{"formula": "Q³ α-cristobalite SiO2(101) surface (4.9 SiOH nm⁻²)", "case": "band of the Si-O stretch of O bonded to Hf and Si (mixed with the Hf-O stretch of O bonded to Hf and Si; one mode per cell) at the reacting site before the step Hf-O-H* + TiCl4 → Hf-O-TiCl3* + HCl (earlier: HfCl4 binds at O-H and loses Cl as HCl, then H2O replaces the grafted group's Cl with OH, releasing HCl (three times)), slab model with a cell area of 1.6 nm²", "xc": "rev-vdW-DF2", "mean length of the stretching bonds [Å]": 1.621}